When the loosely packed step along the [11$\bar{2}$] direction on the (111) facet of cobalt disilicide (fluorite structure, unreconstructed, terrace ending in a whole Si-Co-Si layer, one layer high, from the vicinal (597) surface with terraces 13.2 Å wide, second lowest-energy edge termination in PBEsol at midway chemical potentials, whose least coordinated atom is Si with 5 neighbours, stoichiometric, for the Si atom with 9 neighbours within 2.76 Å) is calculated with PBEsol, the outward displacement from the bulk site (normal to the vicinal surface) is -0.04 Å and the mean change in its bond lengths from the bulk is -1.0 %. We ran PBEsol on a kink in the step along [1-10] on the (110) surface of Rh [Fm-3m] (unreconstructed, from the vicinal (10 11 -2) surface with kinks 10.7 Å apart and terraces 9.9 Å wide, for the Rh atom with 8 neighbours within 3.20 Å) and found that its outward displacement from the bulk site (normal to the vicinal surface) is -0.07 Å, its mean change in its bond lengths from the bulk is -1.3 % and its centre of its occupied d states (relative to the Fermi level) is -2.50 eV. We ran PBEsol on the open step along [11-2] on the N-ended (111) surface of TiN [Fm-3m] (unreconstructed, one layer high, from the vicinal (7 11 9) surface with terraces 13.4 Å wide, lowest-energy edge termination in PBEsol at midway chemical potentials, whose least coordinated atom is N with 3 neighbours, with 1 fewer N atom per period than the crystal and its terraces would have, for the Ti atom with 5 neighbours within 2.53 Å) and found that its outward displacement from the bulk site (normal to the vicinal surface) is -0.07 Å, its mean change in its bond lengths from the bulk is -3.9 % and its centre of its occupied d states (relative to the Fermi level) is -3.59 eV. When the (001) zirconium trialuminide surface [No. 139] (D023 structure, 17.2 Å slab, relaxed in the 1×1 cell, cut between atomic planes 2.14 Å apart, with 1 Al per cell outermost on one side and 2 Al per cell on the other, on the side cut with 1 Al per cell outermost, for the outermost Al atom) is calculated with r2SCAN (remark: r2SCAN probably overstates the clean faces' magnetism), the outward displacement from the bulk site is -0.10 Å, the lateral displacement from the bulk site is 0.00 Å, the Bader charge is -0.46 e, the shortest Al-Zr distance is 2.829 Å and the atomic magnetic moment is 0.00 μB. When the [$\bar{1}$2$\bar{1}$0] step on the (10$\bar{1}$0) surface of cobalt [No. 194] (unreconstructed, terrace ending in a close pair of planes, one layer high, from the vicinal (20-21) surface with terraces 7.9 Å wide, second lowest-energy edge termination in PBEsol, whose least coordinated atom is Co with 6 neighbours, for the Co atom with 11 neighbours within 2.92 Å) is calculated with PBEsol, the outward displacement from the bulk site (normal to the vicinal surface) is -0.05 Å, the mean change in its bond lengths from the bulk is -1.2 %, the centre of its occupied d states (relative to the Fermi level) is -2.29 eV and the atomic magnetic moment is 1.58 μB. We ran PBEsol on a kink in the step along [1-11] on the (110) surface of RuAl [Pm-3m] (unreconstructed, from the vicinal (10 7 -2) surface with kinks 12.0 Å apart and terraces 8.9 Å wide, the sort of kink that has 0.5 more Al atoms than the crystal and its terraces would have, for the Al atom with 9 neighbours within 3.09 Å) and found that its outward displacement from the bulk site (normal to the vicinal surface) is -0.08 Å and its mean change in its bond lengths from the bulk is -0.7 %. We ran r2SCAN on the (101) iridium oxide surface [No. 136] (rutile-type structure, 15.5 Å slab, relaxed in the 1×1 cell, cut between atomic planes 0.99 Å apart, with O outermost on both sides, for the O atom 1.52 Å below the outermost atom) and found that its outward displacement from the bulk site is 0.02 Å, its lateral displacement from the bulk site is 0.05 Å, its Bader charge is -0.94 e and its shortest O-Ir distance is 1.988 Å. We ran r2SCAN on the (0001) AuSn surface [No. 194] (NiAs-type structure, 16.8 Å slab, relaxed in the 1×1 cell, cut between atomic planes 1.40 Å apart, with Sn outermost on one side and Au on the other, on the side cut with Sn outermost, for the Au atom 1.24 Å below the outermost atom) (remark: the clean faces are a reconstruction, which may need heat to form) and found that its outward displacement from the bulk site is 0.08 Å, its lateral displacement from the bulk site is 0.00 Å, its Bader charge is -0.91 e and its shortest Au-Sn distance is 2.804 Å. When the (01$\bar{1}$2) silica surface [No. 152] (α-quartz structure, 16.0 Å slab, relaxed in the 1×1 cell, cut between atomic planes 0.23 Å apart, with O outermost on one side and Si on the other, on the side cut with O outermost, for the outermost O atom) is calculated with r2SCAN (remark: a lower magnetic state may have been missed; may depend on the slab's thickness; the slab may have begun to change phase, so it may depend on the thickness; the clean faces are a reconstruction, which may need heat to form; the indices depend on the axes' setting, which may be turned 180° about c from the usual one), the outward displacement from the bulk site is -0.12 Å, the lateral displacement from the bulk site is 0.11 Å, the Bader charge is -1.62 e and the shortest O-Si distance is 1.622 Å. When the (211) scandium nitride surface [No. 225] (15.6 Å slab, relaxed in the 1×1 cell, cut between atomic planes 0.92 Å apart, with Sc and N outermost on both sides, for the Sc atom 1.38 Å below the outermost atom) is calculated with r2SCAN (remark: may depend on the slab's thickness), the outward displacement from the bulk site is -0.01 Å, the lateral displacement from the bulk site is 0.12 Å, the Bader charge is 1.89 e and the shortest Sc-N distance is 2.126 Å. We ran r²SCAN+rVV10 on the (11$\bar{2}$0) carbon surface [No. 194] (graphitic structure, 16.0 Å slab, relaxed in the 1×1 cell, cut between atomic planes 1.23 Å apart, for the C atom 0.90 Å below the outermost atom) (remark: may depend on the slab's thickness; the clean faces are a reconstruction, which may need heat to form) and found that its outward displacement from the bulk site is -0.03 Å, its lateral displacement from the bulk site is 0.29 Å, its Bader charge is -0.05 e and its shortest C-C distance is 1.404 Å. When the [3$\bar{3}$1] step on the (110) surface of tungsten disilicide (C11b structure, unreconstructed, one layer high, from the vicinal (5 4 -3) surface with terraces 10.2 Å wide, mean over the Si atoms with 9 neighbours within 3.13 Å) is calculated with PBEsol, the outward displacement from the bulk site (normal to the vicinal surface) is 0.15 Å and the mean change in its bond lengths from the bulk is 1.0 %. When the loosely packed step along the [11$\bar{2}$] direction on the (111) facet of platinum [No. 225] (unreconstructed, one layer high, from the vicinal (132) surface with terraces 5.5 Å wide, for the Pt atom with 11 neighbours within 3.32 Å) is calculated with PBEsol, the outward displacement from the bulk site (normal to the vicinal surface) is 0.08 Å, the mean change in its bond lengths from the bulk is 0.0 % and the centre of its occupied d states (relative to the Fermi level) is -3.19 eV. We ran PBEsol on the [01$\bar{1}$] step (for a miscut toward (111)) on the (211) surface of tungsten [No. 229] (unreconstructed, one layer high, from the vicinal (855) surface with terraces 11.8 Å wide, for the W atom with 13 neighbours within 3.28 Å) and found that its outward displacement from the bulk site (normal to the vicinal surface) is 0.12 Å, its mean change in its bond lengths from the bulk is -0.5 % and its centre of its occupied d states (relative to the Fermi level) is -2.79 eV. When the (10-10) surface of Pd2Si [P-62m] (Fe2P-type structure, 16.8 Å slab, relaxed in the 1×1 cell, cut between atomic planes 1.49 Å apart, with Pd and Si outermost on one side and Pd on the other, on the side cut with Pd outermost, for the Si atom 0.15 Å below the outermost atom) is calculated with r2SCAN (remark: may depend on the slab's thickness; the slab may have begun to change phase, so it may depend on the thickness), the outward displacement from the bulk site is -0.08 Å, the lateral displacement from the bulk site is 0.19 Å, the Bader charge is 0.82 e and the shortest Si-Pd distance is 2.4 Å. When the (100) palladium monosilicide surface [No. 62] (MnP-type structure, axes b < a < c, 16.7 Å slab, relaxed in the 1×1 cell, a corrugated cut whose sides interlock by 0.03 Å, with Pd outermost on both sides, for the Pd atom 2.04 Å below the outermost atom) is calculated with r2SCAN, the outward displacement from the bulk site is -0.12 Å, the lateral displacement from the bulk site is 0.06 Å, the Bader charge is -0.62 e and the shortest Pd-Si distance is 2.487 Å. We ran r2SCAN on the (0001) molybdenum monocarbide surface [No. 187] (WC-type structure, 16.9 Å slab, relaxed in the 1×1 cell, cut between atomic planes 1.41 Å apart, with Mo outermost on one side and C on the other, on the side cut with Mo outermost, for the C atom 1.33 Å below the outermost atom) and found that its outward displacement from the bulk site is 0.05 Å, its lateral displacement from the bulk site is 0.00 Å, its Bader charge is -1.26 e and its shortest C-Mo distance is 2.143 Å. We ran r2SCAN on the (11$\bar{2}$0) molybdenum phosphide surface [No. 187] (WC-type structure, 16.2 Å slab, relaxed in the 1×1 cell, cut between atomic planes 1.62 Å apart, with Mo and P outermost on both sides, for the Mo atom 1.77 Å below the outermost atom) (remark: r2SCAN probably overstates the clean faces' magnetism; may depend on the slab's thickness) and found that its outward displacement from the bulk site is -0.01 Å, its lateral displacement from the bulk site is 0.01 Å, its Bader charge is 0.80 e, its shortest Mo-P distance is 2.434 Å and its atomic magnetic moment is 0.10 μB. When a kink in the close-packed type-B ledge, whose riser is a triangular microfacet, on the (111) surface of aluminum [No. 225] (unreconstructed, from the vicinal (9 11 5) surface with kinks 7.1 Å apart and terraces 8.2 Å wide, mean over the Al atoms with 11 neighbours within 3.41 Å) is calculated with PBEsol, the outward displacement from the bulk site (normal to the vicinal surface) is 0.07 Å and the mean change in its bond lengths from the bulk is 0.2 %. We ran r2SCAN on the (10$\bar{1}$0) gallium phosphide surface [No. 186] (wurtzite structure, 20.0 Å slab, relaxed in the 1×1 cell, cut between atomic planes 2.22 Å apart, with Ga and P outermost on both sides, for the Ga atom 0.67 Å below the outermost atom) and found that its outward displacement from the bulk site is -0.47 Å, its lateral displacement from the bulk site is 0.33 Å, its Bader charge is 0.82 e and its shortest Ga-P distance is 2.243 Å.